## (100) tetragonal In2Ga3P5 surface in No. 119, 5.9 Å thick film
HSE06 hybrid DFT results
calculated band gap: 1.0 eV
experiment: Ga0.6In0.4P (alloy, F-43m): band gap 1.85 eV (approximate, 30-35 nm film made by In ion implantation into GaP(111) and annealing)

## orthorhombic NiBiTe in No. 31
r2SCAN meta-GGA results
calculated band gap: 0.0 eV

## (110) monoclinic Pt2Ni3B2 surface in No. 12, 8.4 Å thick film
HSE06 hybrid DFT results
calculated band gap: 0.0 eV

## (11-20) rhombohedral YNi4Ga2Al surface in No. 166, 4.0 Å thick film
HSE06 hybrid DFT results
calculated band gap: 0.0 eV

## monoclinic LaTl5Te4 in No. 12
HSE06 hybrid DFT results
calculated band gap: 1.3 eV

## monoclinic Li4Sn2SO5 in No. 8
HSE06 hybrid DFT results
calculated band gap: 3.5 eV

## trigonal HfTi2Te6 in No. 162, 2D sheet, 1 ML
HSE06+D3(BJ) results
calculated band gap: 0.0 eV

## tetragonal SrPd2GaSi in No. 129
HSE03 results
calculated band gap: 0.0 eV

## La2S3 in Fddd
HSE06 hybrid DFT results
calculated band gap: 3.1 eV
experiment: La2S3 (phase not stated): band gap 2.91 eV

## cubic radium oxide (RaO) in No. 225, (110) surface plane, 22.1 Å thick film
SCAN+rVV10 results
calculated band gap: 1.5 eV

## Na5RuO4 in C2/m
r2SCAN meta-GGA results
calculated band gap: 1.5 eV

## (111) cubic CrIr3 surface in No. 221, 4.4 Å thick film
BLYP results
calculated band gap: 0.0 eV

## rhombohedral Zr2Ni3Sn2 in No. 160
HISS results
calculated band gap: 0.0 eV

## (100) orthorhombic In3Al2P3As2 surface in No. 44, 8.2 Å thick film
HSE06 hybrid DFT results
calculated band gap: 1.8 eV

## orthorhombic Rb2TeSe2 in No. 36
DSH results
calculated band gap: 1.8 eV

## tetragonal vanadium nitride (VN) in No. 109, (110) surface plane, 6.6 Å thick film
DFT-LDA results
remark: doubtful: the gap is so narrow that the bands may be crossed or inverted
calculated band gap: 0.1 eV
experiment: bulk VN (NaCl type, Fm-3m): band gap 0 eV (a metal, no gap)